Sn1 Te4 Y4 in C2/m, cadmium replacing yttrium (CdY) (next to 1 Sn and 5 Te), 4.17% Cd-doped; r2SCAN; a 14.70 Å; lattice constant b 4.357 Å; unit-cell edge length c 10.81 Å; ⟨d⟩ from the doped site to its 6 NNs 3.220 Å; relative change in mean atomic volume -0.002 %
Cd1 Hg4 S6 Zn1 in Cm, (010)-oriented surface, d_slab = 6.1 Å; HISS; ionisation energy 6.56 eV
Cl1 Sb1 Se1, iodine replacing selenium (ISe) in a sheet, 1 of 10 replaced; mBEEF (remark: doubtful: it includes the strain energy of another functional's geometry); substitution energy E_sub 0.64 eV
LiVSe2 in R3m; PBEsol; θ_D from the mean sound velocity 386.4 K
Mo2 Re1 Se8 Ta1 in Pmm2, neutral missing molybdenum atom (VMo) (site 1 of 2), 24-atom supercell, referenced to the pure elements; r2SCAN (remark: doubtful: it includes the strain energy of another functional's geometry); formation energy E_f 4.07 eV
Ag1 In1 O8 Se2 in C2/m; PBEsol+D3; electron band mass 0.42 m_e
cubic Cu3N, chromium replacing copper (CrCu), 8.33% Cr-doped; r2SCAN; a 3.813 Å; ⟨d⟩ from the doped site to its 2 NNs 2.016 Å; relative change in mean atomic volume 2.014 %
Hf6 In2 Pd1 in P-62m, neutral interstitial hydrogen atom (H_i), 27-atom supercell, referenced to the pure elements; r2SCAN+SOC (remark: doubtful: it includes the strain energy of another functional's geometry); formation energy E_f -0.77 eV
Zr5FePt2 in Pbam; HISS; mean density of states in a window of roughly ±0.4 eV centred on E_F 0.567 states/eV per atom
Al5 Mn2 Y1 in I4/mmm, neutral yttrium on the aluminum site (YAl) (12-fold site), 32-atom supercell, referenced to the pure elements; PBEsol; formation energy E_f 1.63 eV
ordered YCuGe0.5Sn0.5 in P3m1, (11-20)-oriented surface, d_slab = 4.4 Å; BEEF-vdW; ionisation energy 3.71 eV
La3 Sc1 Te6 Y2 in P-1, sulfur replacing tellurium (STe) (next to 3 La, 1 Sc and 2 Y), 1 of 18 replaced; r2SCAN; a 4.397 Å; lattice constant b 8.891 Å; unit-cell edge length c 9.935 Å; ⟨d⟩ from the doped site to its 6 NNs 2.795 Å; relative change in mean atomic volume -1.311 %